tantalum(IV) carbide in Fm-3m, #225, freestanding NW (wire axis ∥ [111], D = 0.61 nm), 20 atoms per repeat, as Ta10C10, 300 K, current along the wire / PBEsol on rescaled r2SCAN geometries (remark: not checked against measurements) / conductance in the ballistic limit 1.61 G₀ / ballistic conductance per unit area 0.438 ×10¹⁵ S/m² / per-area ballistic conductance ratio (G/A)/(G/A)_bulk 0.383 / conductivity relative to bulk at the same constant relaxation time 0.0759 / G↑/(G↑ + G↓) in the ballistic limit (↑ = majority spin) 75 %
p(2×1)-O/Mo(110) (0.5 ML, threefold hollow), N atom (bonded to 2 C and Hf; one of 2 alike) of intact adsorbed Hf(NEtMe)4, coverage 0.55 per nm² / RPBE ΔSCF on r2SCAN+rVV10 geometries (remark: its lab check passed, but had no case like this; at best metastable, as a reacted form is lower) / BE(N 1s) relative to the Fermi edge with single-line experimental calibration 397.36 eV
one Zr atom on free-standing monolayer GaSe with one Se vacancy in the upper face / r2SCAN+rVV10 (remark: this method missed its lab check; a lower state that displaces an atom of the sheet isn't counted) / E_sheet + E_free atom − E_sheet+atom at the most stable site 5.42 eV / formation energy at the most stable site, referenced to bulk Zr 0.54 eV / ΔE at the most stable site, relative to an adatom on the defect-free sheet -0.75 eV
hexagonal lanthanum sesquioxide, (Ge_La–Si_La) defect complex, charge 0, C1 but nearly Cs symmetry, local vibrational mode: the 3rd highest of 4 found about its light atoms, mainly a stretch of O-Si / r²SCAN / squared amplitude of the normalised mass-weighted eigenvector on one O atom at a distance of 1.66 Å from the defect Si 0.59 / fractional contribution of the defect's silicon atom to the kinetic energy of the mode 0.26 / squared amplitude of the normalised mass-weighted eigenvector on one O atom at a distance of 1.64 Å from the defect Si 0.12 / tilt of the defect Si atom's oscillation direction away from the c-axis 27 deg
diamond (carbon), Cr_C defect, charge -1, 1 unpaired electron, no free-carrier scattering / r2SCAN + T-matrix and Boltzmann transport (remark: this method missed its lab check on dopants that give free carriers; leaves out scattering by the defect's spin or reorientation; rough, as its electronic state depends on the k-points) / defect density required to reduce the lattice thermal conductivity by 10% at 300 K 1.4e+18 per cm³ / defect density required to reduce the lattice thermal conductivity by 50% at 300 K 2.1e+19 per cm³
In-Ga-Zn oxide (amorphous, 4:1:1 metal atomic ratio), O atom (bonded to 1 In and 2 Ga; to 1 In and 3 Ga without the defect; 3.85 Å from the defect) at interstitial H (charge -1; as a hydroxyl; nearest metals In at 2.6 Å, In at 2.6 Å, In at 2.7 Å, Ga at 3.1 Å and In at 3.1 Å) / r²SCAN (remark: such values missed their lab check; a learned potential made the glass; metals trap two of the electrons, and in HSE06 such forms are almost never as stable as charge +1; includes a lasting rearrangement of the glass) / ¹⁷O quadrupole coupling constant (C_Q) 5.19 MHz / η (EFG) 0.85
clean amorphous Al2O3 surface, Cl atom (bonded to Al) of intact adsorbed AlCl3, coverage 0.90 per nm² / r2SCAN+rVV10 (remark: one small patch, and a learned potential made the glass; partly dissociated, with a bond stretched by over 18%; a bond of the surface opens) / chlorine–aluminum bond length 2.09 Å / height above the topmost non-hydrogen atom of the adsorbate-free surface 2.9 Å
4H-carborundum in P6_3mc, #186, vanadium-for-silicon substitution adjacent to hydrogen in an interstitial position, 4H polytype, charge 0, spin 1, on the quasi-cubic site of Si, about Cs symmetry, nucleus: Si with 4 C at 1.84 to 1.89 Å, 3.12 Å from the atom with the most spin, mean of 2 alike / DD-PBE0 on HSE06 geometries (remark: the isotropic part lacks core polarization) / ²⁹Si isotropic hf coupling (Axx + Ayy + Azz)/3 -6.25 MHz / axial component b of the ²⁹Si hyperfine tensor (A∥ = a + 2b) -0.61 MHz
elementary step NiCl2(ads) → NiCl(ads) + Cl(ads) on N(CH3)2-precovered (3.8 nm⁻²) δ-Ni2Si(100) with Ni termination, indexed in the b < a < c setting, 1.05 nm² cell / harmonic transition-state theory on r2SCAN+rVV10//rev-vdW-DF2 (remark: the same calculation in rev-vdW-DF2 missed its lab check on clean surfaces' barriers; the layer rearranges into a higher form than its reference, and a lower one may exist; may include the slab's own magnetism; the surface itself rearranges) / base-10 logarithm of the per-site reverse rate constant in s⁻¹ at 300 °C and unit coverages 5.6
reaction TaH(NH3)Cp2* → TaH(NH2)Cp2* + H* on N-terminated ε-TaN(10-11) / rev-vdW-DF2 (remark: this method missed its lab check; an adsorbate's ring lies on the surface, and has nearly left its metal) / activation energy (Ea) relative to the adsorbed reactant state 0.68 eV
gaseous GeCl3(OCH2CF3), name: trichloro(2,2,2-trifluoroethoxy)germane / binary-encounter-Bethe (BEB) theory on G0W0 levels//ωB97X-D3(BJ) (remark: not checked against measurements) / E(σ_max) for electron-impact ionization 85 eV
nickel, vanadium substitutional adjacent to a vacancy, in the lowest form on its migration path / GGA-PBEsol / m_loc (solute) -0.5 μ_B / change in total magnetic moment due to the defect -4.8 μ_B
a-Zr2Al2O7, reaction Zr-O + HCl → Zr-Cl + H-O of one molecule with one Zr-O bond, at one 2.17 Å bond picked for a low transition state and for a low product, with the attacked Zr bonded to 7 O, and the leaving O to 1 Al and 2 Zr at angles of 99° and 138° to the bond / r2SCAN+rVV10 (remark: this method missed its lab check on reaction energies; a learned potential made the glass; other bonds change too; the search is unsure in glasses with a metal; the molecule falls apart with no barrier; the attacked bond doesn't fully break) / ΔEr with respect to the isolated gas molecule and the empty glass host (exothermic if < 0) -0.32 eV
vanadium in place of an ruthenium atom in amorphous Ru70Ta30, mean over sites / PBEsol on r2SCAN geometries (remark: not checked against measurements; a learned potential made the glass) / site-substitution energy against elemental bulk V and Ru -0.34 eV
free-standing (100) slab of polar orthorhombic (Pca21) Hf0.5Zr0.5O2 with 6 cation layers, polar axis c, Hf and Zr in alternate planes, 1×2 cell, bare, doped with 1 Zn for Hf and 1 O vacancy per 51 Å² cell, dopants in the second cation layer at the face with the lower vacuum level before doping / PBEsol on r2SCAN+rVV10 geometries (remark: the same calculation in r2SCAN+rVV10 missed its lab check; the doped film is only metastable with the dopants in the middle; includes a rearrangement of a face with the dopants in the middle) / E_seg, energy with the dopant at the segregated site minus that with it at the film center -0.593 eV per Zn
aluminium nitride, Ni_Al defect, charge -2, 1 unpaired electron, no free-carrier scattering, averaged over directions / HSE06 (partly with r2SCAN force constants) + T-matrix and Boltzmann transport (remark: the same calculation in r2SCAN missed its lab check on dopants that give free carriers; the defect's scattering is probably a little low; leaves out scattering by the defect's spin or reorientation; rough, as an atom is too loosely held to be harmonic) / lattice thermal conductivity (LTC) with 1 × 10^17 defects/cm^3 at T = 300 K 339 W/mK / κph (T = 300 K, n_def = 1 × 10¹⁸ cm⁻³) 332 W/mK / lattice thermal conductivity at 300 K for a defect concentration of 1 × 10¹⁹ cm⁻³ 279 W/mK / 300 K lattice thermal conductivity at a defect density of 1E20 cm-3 131 W/mK / phononic thermal conductivity at 300 K with 1 × 10²¹ defects per cubic centimetre 30.4 W/mK